Calculated properties

crystal & space group & case & theory & remark & highest optical phonon frequency at Γ [cm^-1] \\
\hline
MgLaAg2Hg2 & P-3m1 & - & DFT-HSE06 & without LO-TO splitting & 185 \\
GaSbAs2 & R-3m & - & SOGGA & without LO-TO splitting & 179 \\
YCuInGa4 & P4/mmm & - & DFT-PBEsol & without LO-TO splitting & 208 \\
Sb2SO6 & C2/c & under biaxial strain of -2.25% in the (010) plane, other dimensions fixed & DFT-r2SCAN & without LO-TO splitting & 1171 \\